Relaxed structures from a DFT study of NO adsorbed on GaN(0001), with OH on three in four of the top Ga atoms and H2O on the rest

They can include metastable forms and reference structures, such as a clean host or a free molecule. Learned potentials proposed many of the starting structures, and made any amorphous part.

A slab (Ga48H24N49O13, net moment 1 μB), relaxed in r2SCAN+rVV10 with the first 57 atoms held:
134
Lattice="11.0056 0 0 -5.5028 9.5311 0 0 0 29" pbc="T T F"
H 1.828 0.011 5
H -0.904 1.588 5.001
H 1.827 3.166 5.001
H 7.331 3.188 5
H 4.599 4.765 5.001
H 7.33 6.343 5
H 1.828 6.365 5.001
H -0.904 7.942 5.001
H 1.827 9.52 5.001
N 7.339 0.003 6.021
N 4.586 1.588 5.954
N 10.085 1.588 6.021
N 1.836 3.18 6.021
N 7.339 3.174 6.02
N -0.917 4.766 5.954
N 4.582 4.765 6.021
N -3.667 6.357 6.02
N 1.836 6.351 6.021
N -0.921 7.942 6.021
N 4.586 7.942 5.954
N -3.667 9.528 6.02
Ga 3.708 0.068 6.604
Ga 0.917 1.588 6.64
Ga 6.341 1.589 6.604
Ga 3.708 3.109 6.604
Ga -1.795 3.245 6.604
Ga 0.839 4.766 6.604
Ga 6.42 4.765 6.64
Ga -1.795 6.286 6.604
Ga 3.708 6.422 6.604
Ga 0.917 7.942 6.64
Ga 6.342 7.943 6.604
Ga 3.708 9.463 6.603
N 3.668 0 8.56
N 9.171 0 8.56
N 0.917 1.589 8.56
N 6.42 1.589 8.56
N -1.834 3.177 8.56
N 3.668 3.177 8.56
N 0.917 4.766 8.56
N 6.42 4.766 8.56
N -1.834 6.354 8.56
N 3.668 6.354 8.56
N -4.586 7.943 8.56
N 0.917 7.943 8.56
Ga 1.834 0 9.198
Ga 7.337 0 9.198
Ga -0.917 1.589 9.198
Ga 4.586 1.589 9.198
Ga 1.834 3.177 9.198
Ga 7.337 3.177 9.198
Ga -0.917 4.766 9.198
Ga 4.586 4.766 9.198
Ga -3.668 6.354 9.198
Ga 1.834 6.354 9.198
Ga -0.917 7.943 9.198
Ga 4.586 7.943 9.198
N -0.912 1.601 11.132
N 1.836 3.173 11.143
N 7.336 3.163 11.145
N -0.917 4.775 11.14
N 4.586 4.769 11.143
N 7.338 6.34 11.133
N 1.829 6.357 11.142
N -0.912 7.941 11.145
N 4.584 7.955 11.135
N -3.666 9.525 11.13
N 4.59 1.592 11.155
N 1.823 9.529 11.152
Ga 9.167 0.021 11.772
Ga 0.919 1.575 11.777
Ga 6.418 1.585 11.829
Ga -1.83 3.19 11.79
Ga 3.67 3.178 11.787
Ga 0.913 4.765 11.786
Ga 6.427 4.752 11.783
Ga -1.838 6.358 11.802
Ga 3.664 6.368 11.765
Ga -4.58 7.931 11.767
Ga 0.914 7.939 11.818
Ga -1.835 9.528 11.789
N 9.178 0.04 13.706
N 0.932 1.565 13.707
N -1.825 3.201 13.722
N 6.42 4.734 13.716
N 0.921 4.756 13.732
N -1.854 6.359 13.745
N 3.676 6.387 13.71
N 6.423 7.92 13.698
N -1.843 9.528 13.721
N 6.413 1.576 13.809
N 3.668 3.197 13.757
N 0.918 7.923 13.771
Ga 1.821 3.163 14.304
Ga 4.597 4.792 14.284
Ga 4.598 7.981 14.267
Ga -0.899 1.622 14.359
Ga 4.557 1.577 14.395
Ga 7.364 3.17 14.406
Ga -0.916 4.781 14.4
Ga 1.849 6.336 14.39
Ga 7.317 6.339 14.381
Ga -0.936 7.944 14.397
Ga -3.669 9.507 14.371
Ga 1.857 9.508 14.408
O 4.185 1.619 16.208
O -0.623 1.798 16.169
O 1.833 2.864 16.226
O 7.686 3.357 16.21
O -0.689 5.074 16.197
O 4.588 5.063 16.202
O 2.189 6.085 16.186
O 6.969 6.229 16.198
O -1.019 8.18 16.214
O 4.663 8.23 16.188
O -3.962 9.363 16.191
O 2.256 9.386 16.202
H 2.63 2.281 16.423
H 0.975 2.389 16.443
H 3.705 5.518 16.415
H 5.391 5.642 16.4
H 5.521 8.74 16.386
H 3.84 8.752 16.427
H 7.387 5.407 16.508
H 4.251 0.717 16.563
H 9.579 2.143 16.585
H 1.443 5.633 16.608
H -0.949 7.319 16.65
H -3.328 8.733 16.565
H -1.293 4.533 16.718
H 1.561 8.95 16.708
H 7.028 2.937 16.785
N 5.643 2.351 18.259
O 5.003 3.128 18.808

A slab (Ga48H24N49O13, net moment 1 μB), relaxed in r2SCAN+rVV10 with the first 57 atoms held:
134
Lattice="11.0056 0 0 -5.5028 9.5311 0 0 0 29" pbc="T T F"
H 1.828 0.011 5
H -0.904 1.588 5.001
H 1.827 3.166 5.001
H 7.331 3.188 5
H 4.599 4.765 5.001
H 7.33 6.343 5
H 1.828 6.365 5.001
H -0.904 7.942 5.001
H 1.827 9.52 5.001
N 7.339 0.003 6.021
N 4.586 1.588 5.954
N 10.085 1.588 6.021
N 1.836 3.18 6.021
N 7.339 3.174 6.02
N -0.917 4.766 5.954
N 4.582 4.765 6.021
N -3.667 6.357 6.02
N 1.836 6.351 6.021
N -0.921 7.942 6.021
N 4.586 7.942 5.954
N -3.667 9.528 6.02
Ga 3.708 0.068 6.604
Ga 0.917 1.588 6.64
Ga 6.341 1.589 6.604
Ga 3.708 3.109 6.604
Ga -1.795 3.245 6.604
Ga 0.839 4.766 6.604
Ga 6.42 4.765 6.64
Ga -1.795 6.286 6.604
Ga 3.708 6.422 6.604
Ga 0.917 7.942 6.64
Ga 6.342 7.943 6.604
Ga 3.708 9.463 6.603
N 3.668 0 8.56
N 9.171 0 8.56
N 0.917 1.589 8.56
N 6.42 1.589 8.56
N -1.834 3.177 8.56
N 3.668 3.177 8.56
N 0.917 4.766 8.56
N 6.42 4.766 8.56
N -1.834 6.354 8.56
N 3.668 6.354 8.56
N -4.586 7.943 8.56
N 0.917 7.943 8.56
Ga 1.834 0 9.198
Ga 7.337 0 9.198
Ga -0.917 1.589 9.198
Ga 4.586 1.589 9.198
Ga 1.834 3.177 9.198
Ga 7.337 3.177 9.198
Ga -0.917 4.766 9.198
Ga 4.586 4.766 9.198
Ga -3.668 6.354 9.198
Ga 1.834 6.354 9.198
Ga -0.917 7.943 9.198
Ga 4.586 7.943 9.198
N -0.912 1.601 11.132
N 1.836 3.173 11.143
N 7.337 3.164 11.144
N -0.916 4.775 11.14
N 4.586 4.769 11.143
N 7.338 6.341 11.133
N 1.828 6.357 11.142
N -0.912 7.941 11.145
N 4.584 7.955 11.135
N -3.667 9.525 11.129
N 4.59 1.591 11.154
N 1.823 9.529 11.152
Ga 9.167 0.021 11.772
Ga 0.919 1.576 11.777
Ga 6.418 1.584 11.828
Ga -1.83 3.19 11.79
Ga 3.671 3.178 11.787
Ga 0.914 4.765 11.787
Ga 6.427 4.753 11.783
Ga -1.837 6.357 11.802
Ga 3.664 6.368 11.765
Ga -4.58 7.932 11.766
Ga 0.914 7.939 11.819
Ga -1.835 9.528 11.788
N 9.177 0.04 13.707
N 0.932 1.566 13.708
N -1.826 3.201 13.723
N 6.42 4.735 13.716
N 0.922 4.755 13.733
N -1.854 6.358 13.744
N 3.676 6.387 13.711
N 6.422 7.919 13.698
N -1.844 9.528 13.719
N 6.411 1.576 13.806
N 3.67 3.197 13.756
N 0.918 7.924 13.775
Ga 1.823 3.163 14.306
Ga 4.598 4.791 14.285
Ga 4.597 7.981 14.267
Ga -0.899 1.622 14.361
Ga 4.556 1.577 14.397
Ga 7.361 3.169 14.401
Ga -0.915 4.78 14.401
Ga 1.849 6.335 14.391
Ga 7.319 6.339 14.381
Ga -0.938 7.944 14.396
Ga -3.67 9.507 14.369
Ga 1.856 9.51 14.409
O 4.194 1.606 16.211
O -0.617 1.798 16.169
O 1.865 2.857 16.225
O 7.674 3.355 16.209
O -0.689 5.078 16.197
O 4.588 5.062 16.203
O 2.192 6.085 16.187
O 6.969 6.232 16.198
O -1.042 8.187 16.21
O 4.667 8.235 16.188
O -3.965 9.36 16.19
O 2.255 9.42 16.204
H 2.678 2.281 16.411
H 3.705 5.516 16.415
H 5.39 5.642 16.4
H 5.532 8.742 16.38
H 3.853 8.762 16.432
H 4.219 0.69 16.537
H 1.019 2.375 16.454
H 7.386 5.413 16.514
H 9.584 2.131 16.59
H 1.444 5.637 16.61
H -3.33 8.729 16.562
H -1.275 4.522 16.723
H -0.962 7.332 16.656
H 1.544 9.033 16.728
H 7.051 2.887 16.775
N 5.73 1.065 18.59
O 6.194 2.109 18.693

A slab (Ga48H24N49O13, net moment 1 μB), relaxed in r2SCAN+rVV10 with the first 57 atoms held:
134
Lattice="11.0056 0 0 -5.5028 9.5311 0 0 0 29" pbc="T T F"
H 1.828 0.011 5
H -0.904 1.588 5.001
H 1.827 3.166 5.001
H 7.331 3.188 5
H 4.599 4.765 5.001
H 7.33 6.343 5
H 1.828 6.365 5.001
H -0.904 7.942 5.001
H 1.827 9.52 5.001
N 7.339 0.003 6.021
N 4.586 1.588 5.954
N 10.085 1.588 6.021
N 1.836 3.18 6.021
N 7.339 3.174 6.02
N -0.917 4.766 5.954
N 4.582 4.765 6.021
N -3.667 6.357 6.02
N 1.836 6.351 6.021
N -0.921 7.942 6.021
N 4.586 7.942 5.954
N -3.667 9.528 6.02
Ga 3.708 0.068 6.604
Ga 0.917 1.588 6.64
Ga 6.341 1.589 6.604
Ga 3.708 3.109 6.604
Ga -1.795 3.245 6.604
Ga 0.839 4.766 6.604
Ga 6.42 4.765 6.64
Ga -1.795 6.286 6.604
Ga 3.708 6.422 6.604
Ga 0.917 7.942 6.64
Ga 6.342 7.943 6.604
Ga 3.708 9.463 6.603
N 3.668 0 8.56
N 9.171 0 8.56
N 0.917 1.589 8.56
N 6.42 1.589 8.56
N -1.834 3.177 8.56
N 3.668 3.177 8.56
N 0.917 4.766 8.56
N 6.42 4.766 8.56
N -1.834 6.354 8.56
N 3.668 6.354 8.56
N -4.586 7.943 8.56
N 0.917 7.943 8.56
Ga 1.834 0 9.198
Ga 7.337 0 9.198
Ga -0.917 1.589 9.198
Ga 4.586 1.589 9.198
Ga 1.834 3.177 9.198
Ga 7.337 3.177 9.198
Ga -0.917 4.766 9.198
Ga 4.586 4.766 9.198
Ga -3.668 6.354 9.198
Ga 1.834 6.354 9.198
Ga -0.917 7.943 9.198
Ga 4.586 7.943 9.198
N -0.913 1.601 11.133
N 1.836 3.172 11.143
N 7.336 3.164 11.144
N -0.916 4.775 11.141
N 4.586 4.77 11.142
N 7.338 6.341 11.133
N 1.829 6.356 11.141
N -0.913 7.941 11.144
N 4.585 7.955 11.136
N -3.666 9.526 11.131
N 4.59 1.591 11.154
N 1.824 9.528 11.151
Ga 9.167 0.021 11.773
Ga 0.919 1.576 11.779
Ga 6.418 1.584 11.826
Ga -1.83 3.19 11.791
Ga 3.671 3.178 11.786
Ga 0.914 4.764 11.787
Ga 6.426 4.753 11.782
Ga -1.838 6.357 11.802
Ga 3.664 6.368 11.765
Ga -4.579 7.932 11.767
Ga 0.913 7.938 11.816
Ga -1.834 9.528 11.791
N 9.178 0.04 13.709
N 0.93 1.566 13.711
N -1.827 3.202 13.725
N 6.418 4.735 13.715
N 0.921 4.754 13.733
N -1.854 6.359 13.745
N 3.676 6.388 13.711
N 6.425 7.92 13.699
N -1.842 9.53 13.725
N 6.414 1.573 13.803
N 3.669 3.198 13.752
N 0.916 7.921 13.767
Ga 1.824 3.162 14.305
Ga 4.596 4.791 14.287
Ga 4.599 7.982 14.266
Ga -0.9 1.624 14.365
Ga 4.56 1.581 14.398
Ga 7.358 3.169 14.4
Ga -0.916 4.781 14.401
Ga 1.848 6.336 14.388
Ga 7.318 6.338 14.382
Ga -0.936 7.944 14.4
Ga -3.667 9.508 14.369
Ga 1.854 9.505 14.402
O 4.215 1.677 16.209
O -0.641 1.787 16.177
O 1.884 2.865 16.224
O 7.645 3.339 16.212
O -0.687 5.073 16.198
O 4.583 5.073 16.202
O 2.177 6.106 16.189
O 6.969 6.22 16.198
O -1.012 8.168 16.217
O 4.699 8.233 16.187
O -3.957 9.362 16.192
O 2.214 9.356 16.206
H 2.717 2.309 16.408
H 3.706 5.531 16.417
H 5.39 5.647 16.399
H 5.573 8.735 16.375
H 3.895 8.759 16.446
H 1.055 2.371 16.468
H 7.37 5.389 16.507
H 4.319 0.804 16.617
H 9.571 2.166 16.58
H 1.433 5.645 16.606
H -0.955 7.301 16.643
H -3.298 8.762 16.572
H 1.547 8.815 16.65
H -1.279 4.529 16.73
H 7.018 2.842 16.756
N 7.041 1.289 18.345
O 8.033 1.401 18.911

A slab (Ga48H24N49O13, net moment 1 μB), relaxed in r2SCAN+rVV10 with the first 57 atoms held:
134
Lattice="11.0056 0 0 -5.5028 9.5311 0 0 0 29" pbc="T T F"
H 1.828 0.011 5
H -0.904 1.588 5.001
H 1.827 3.166 5.001
H 7.331 3.188 5
H 4.599 4.765 5.001
H 7.33 6.343 5
H 1.828 6.365 5.001
H -0.904 7.942 5.001
H 1.827 9.52 5.001
N 7.339 0.003 6.021
N 4.586 1.588 5.954
N 10.085 1.588 6.021
N 1.836 3.18 6.021
N 7.339 3.174 6.02
N -0.917 4.766 5.954
N 4.582 4.765 6.021
N -3.667 6.357 6.02
N 1.836 6.351 6.021
N -0.921 7.942 6.021
N 4.586 7.942 5.954
N -3.667 9.528 6.02
Ga 3.708 0.068 6.604
Ga 0.917 1.588 6.64
Ga 6.341 1.589 6.604
Ga 3.708 3.109 6.604
Ga -1.795 3.245 6.604
Ga 0.839 4.766 6.604
Ga 6.42 4.765 6.64
Ga -1.795 6.286 6.604
Ga 3.708 6.422 6.604
Ga 0.917 7.942 6.64
Ga 6.342 7.943 6.604
Ga 3.708 9.463 6.603
N 3.668 0 8.56
N 9.171 0 8.56
N 0.917 1.589 8.56
N 6.42 1.589 8.56
N -1.834 3.177 8.56
N 3.668 3.177 8.56
N 0.917 4.766 8.56
N 6.42 4.766 8.56
N -1.834 6.354 8.56
N 3.668 6.354 8.56
N -4.586 7.943 8.56
N 0.917 7.943 8.56
Ga 1.834 0 9.198
Ga 7.337 0 9.198
Ga -0.917 1.589 9.198
Ga 4.586 1.589 9.198
Ga 1.834 3.177 9.198
Ga 7.337 3.177 9.198
Ga -0.917 4.766 9.198
Ga 4.586 4.766 9.198
Ga -3.668 6.354 9.198
Ga 1.834 6.354 9.198
Ga -0.917 7.943 9.198
Ga 4.586 7.943 9.198
N -0.912 1.602 11.132
N 1.836 3.173 11.144
N 7.336 3.163 11.143
N -0.916 4.772 11.14
N 4.585 4.77 11.141
N 7.338 6.341 11.131
N 1.827 6.358 11.144
N -0.912 7.943 11.146
N 4.586 7.954 11.135
N -3.666 9.526 11.132
N 4.589 1.591 11.153
N 1.824 9.527 11.151
Ga 9.169 0.02 11.771
Ga 0.918 1.577 11.78
Ga 6.419 1.582 11.824
Ga -1.833 3.189 11.792
Ga 3.671 3.179 11.785
Ga 0.913 4.765 11.789
Ga 6.426 4.753 11.781
Ga -1.838 6.355 11.796
Ga 3.664 6.369 11.766
Ga -4.578 7.932 11.768
Ga 0.914 7.94 11.823
Ga -1.835 9.53 11.792
N 3.66 0.001 13.729
N 9.183 0.038 13.703
N 0.93 1.569 13.713
N -1.833 3.2 13.727
N 6.419 4.736 13.712
N 0.92 4.755 13.738
N -1.853 6.354 13.734
N 3.675 6.388 13.711
N 6.428 7.92 13.7
N 6.413 1.569 13.796
N 3.67 3.198 13.751
N 0.915 7.926 13.782
Ga 1.825 3.164 14.303
Ga 4.598 4.793 14.285
Ga 4.602 7.98 14.266
Ga -0.903 1.622 14.365
Ga 4.564 1.581 14.392
Ga 7.352 3.166 14.402
Ga -0.923 4.779 14.398
Ga 1.848 6.337 14.397
Ga 7.323 6.336 14.38
Ga -0.943 7.941 14.39
Ga -3.671 9.509 14.375
Ga 1.864 9.511 14.408
O 4.25 1.71 16.211
O -0.631 1.832 16.169
O 1.902 2.868 16.225
O 7.582 3.29 16.22
O -0.763 5.103 16.2
O 4.615 5.071 16.198
O 2.202 6.104 16.19
O 6.971 6.226 16.197
O -1.131 8.052 16.212
O 4.681 8.234 16.185
O -3.943 9.375 16.198
O 2.316 9.425 16.191
H 2.75 2.332 16.405
H 3.747 5.535 16.426
H 5.438 5.637 16.386
H 5.543 8.738 16.383
H 3.859 8.765 16.417
H 1.093 2.353 16.482
H 7.431 5.438 16.532
H 9.533 2.019 16.609
H 1.452 5.678 16.629
H -1.087 7.148 16.566
H -3.293 8.75 16.557
H 4.335 0.855 16.658
H 6.86 2.88 16.71
H -1.107 4.374 16.725
H 1.631 9.081 16.779
N 0.073 9.006 18.269
O -0.152 8.244 19.097

A slab (Ga48H24N49O13, net moment 1 μB), relaxed in r2SCAN+rVV10 with the first 57 atoms held:
134
Lattice="11.0056 0 0 -5.5028 9.5311 0 0 0 29" pbc="T T F"
H 1.828 0.011 5
H -0.904 1.588 5.001
H 1.827 3.166 5.001
H 7.331 3.188 5
H 4.599 4.765 5.001
H 7.33 6.343 5
H 1.828 6.365 5.001
H -0.904 7.942 5.001
H 1.827 9.52 5.001
N 7.339 0.003 6.021
N 4.586 1.588 5.954
N 10.085 1.588 6.021
N 1.836 3.18 6.021
N 7.339 3.174 6.02
N -0.917 4.766 5.954
N 4.582 4.765 6.021
N -3.667 6.357 6.02
N 1.836 6.351 6.021
N -0.921 7.942 6.021
N 4.586 7.942 5.954
N -3.667 9.528 6.02
Ga 3.708 0.068 6.604
Ga 0.917 1.588 6.64
Ga 6.341 1.589 6.604
Ga 3.708 3.109 6.604
Ga -1.795 3.245 6.604
Ga 0.839 4.766 6.604
Ga 6.42 4.765 6.64
Ga -1.795 6.286 6.604
Ga 3.708 6.422 6.604
Ga 0.917 7.942 6.64
Ga 6.342 7.943 6.604
Ga 3.708 9.463 6.603
N 3.668 0 8.56
N 9.171 0 8.56
N 0.917 1.589 8.56
N 6.42 1.589 8.56
N -1.834 3.177 8.56
N 3.668 3.177 8.56
N 0.917 4.766 8.56
N 6.42 4.766 8.56
N -1.834 6.354 8.56
N 3.668 6.354 8.56
N -4.586 7.943 8.56
N 0.917 7.943 8.56
Ga 1.834 0 9.198
Ga 7.337 0 9.198
Ga -0.917 1.589 9.198
Ga 4.586 1.589 9.198
Ga 1.834 3.177 9.198
Ga 7.337 3.177 9.198
Ga -0.917 4.766 9.198
Ga 4.586 4.766 9.198
Ga -3.668 6.354 9.198
Ga 1.834 6.354 9.198
Ga -0.917 7.943 9.198
Ga 4.586 7.943 9.198
N -0.913 1.602 11.133
N 1.836 3.172 11.144
N 7.336 3.163 11.144
N -0.917 4.774 11.141
N 4.587 4.769 11.142
N 7.339 6.341 11.133
N 1.828 6.356 11.141
N -0.913 7.942 11.145
N 4.585 7.955 11.136
N -3.667 9.526 11.132
N 1.824 9.527 11.149
N 4.589 1.591 11.153
Ga 9.168 0.022 11.772
Ga 0.918 1.576 11.78
Ga 6.418 1.582 11.823
Ga -1.832 3.191 11.793
Ga 3.672 3.178 11.785
Ga 0.913 4.764 11.788
Ga 6.428 4.753 11.783
Ga -1.836 6.358 11.802
Ga 3.664 6.368 11.764
Ga -4.58 7.931 11.767
Ga 0.914 7.938 11.816
Ga -1.835 9.528 11.792
N 9.179 0.041 13.707
N 0.929 1.568 13.714
N -1.832 3.203 13.728
N 6.421 4.736 13.716
N 0.92 4.753 13.735
N -1.85 6.36 13.745
N 3.675 6.387 13.708
N 6.423 7.918 13.7
N -1.845 9.53 13.727
N 6.412 1.568 13.794
N 3.672 3.198 13.752
N 0.917 7.922 13.768
Ga 1.826 3.163 14.302
Ga 4.599 4.792 14.284
Ga 4.597 7.98 14.264
Ga -0.903 1.625 14.367
Ga 4.562 1.578 14.395
Ga 7.354 3.163 14.403
Ga -0.92 4.78 14.403
Ga 1.848 6.335 14.389
Ga 7.323 6.337 14.379
Ga -0.935 7.946 14.401
Ga -3.673 9.508 14.371
Ga 1.856 9.506 14.402
O 4.243 1.672 16.213
O -0.639 1.819 16.174
O 1.908 2.873 16.222
O 7.596 3.269 16.22
O -0.741 5.099 16.202
O 4.607 5.073 16.2
O 2.193 6.106 16.186
O 6.981 6.255 16.199
O -1.009 8.165 16.218
O 4.64 8.225 16.188
O -3.957 9.351 16.194
O 2.244 9.368 16.201
H 2.747 2.33 16.416
H 3.736 5.535 16.422
H 5.421 5.639 16.396
H 3.804 8.738 16.416
H 5.485 8.744 16.395
H 1.096 2.373 16.497
H -3.361 8.665 16.532
H 4.303 0.785 16.601
H 9.529 2.046 16.604
H 7.459 5.49 16.555
H 1.446 5.663 16.613
H -0.963 7.299 16.648
H 6.887 2.842 16.715
H -1.089 4.375 16.732
H 1.563 8.883 16.683
N 2.161 0.932 18.697
O 3.078 0.285 18.94
